Simulation summary

[vdW-DF-C09] ZnCdTaN₃ (space group C2/m, No. 12): calculated Eg = 1.1 eV
[r2SCAN+SOC] TaNbW2 (space group P4/mmm), (110) surface, 9.1 Å film: vacuum work function = 4.8 eV
[hybrid DFT (HSE06)] TaPt₂, (001)-oriented film, about 10 Å thick, with nickel in place of the outermost platinum: DOS near EF (about ±0.2 eV) = 0.483 states/eV per atom
[DFT (LDA)] Ta₂W₃ (space group R3̄m, No. 166), neutral vacancy on the W sublattice (V(W)) (next to 4 Ta and 4 W), 35-site supercell: DOS near EF (about ±0.4 eV) = 0.583 states/eV per atom
[DFT-PBEsol] RbBrCl₂ (space group P6₃/mmc, No. 194), neutral vacancy on the Rb sublattice (V(Rb)), 32-site supercell: calculated largest eigenvalue gap in the neighborhood of the Fermi level = 2.544 eV, calculated HOMO-LUMO gap = 0.000 eV
[optB88-vdW] ordered In₀.₂Ga₀.₈As₀.₈Sb₀.₂ (space group Imm2, No. 44), (100) surface plane, 8.3 Å slab: CBM depth below vacuum = 4.0 eV
[DFT-PBEsol] CaLa₄Te₅ (space group I4/mmm, No. 139) (remark: without LO-TO splitting): maximum zone-center phonon frequency (no LO-TO splitting) = 180 cm-1
[r2SCAN+D3(BJ)-ATM+SOC] RbGaF₃ (space group P1̄, No. 2): calculated Eg = 5.4 eV
[r2SCAN+SOC] Hf₂Zn₃Ga (space group Fmmm, No. 69), Mg substituting for Zn (Mg(Zn)) (site 2 of 2), substituted fraction x = 1/18: DOS near EF (about ±0.4 eV) = 0.408 states/eV per atom
[DFT-PBEsol] Li3MgAl4 (space group P-4m2), Cd substituting for Li (14-fold site), 1 in 12: substitution energy = 0.4 eV
[DFT (r2SCAN)] Sr₃Ga₂O₆ (space group I4/mmm, No. 139), (101) surface plane, 7.6 Å slab: calculated direct gap Eg,dir = 2.481 eV
[hybrid DFT (HSE06)] Ti8Al (space group I4/mmm), (001) surface, 3.9 Å film: calculated Eg = 0.0 eV
[HISS] RhNiP (space group P31m, No. 157), As substituting for P (As(P)) (3-fold site), substituted fraction x = 1/9: DOS near EF (about ±0.4 eV) = 0.247 states/eV per atom
[hybrid DFT (HSE06)] Y₂PtN₂ (space group I4/mmm, No. 139): DOS near EF (about ±0.4 eV) = 0.045 states/eV per atom
[AM05] Hf₄ZnGa (space group P4/mcc, No. 124): DOS near EF (about ±0.4 eV) = 1.078 states/eV per atom
[DFT-PBEsol] ordered Sn₀.₅Ge₀.₂₅Si₀.₂₅O₂ (space group C2, No. 5), Sb substituting for Sn (Sb(Sn)), substituted fraction x = 1/4: calculated largest eigenvalue gap in the neighborhood of the Fermi level = 1.470 eV, calculated HOMO-LUMO gap = 0.132 eV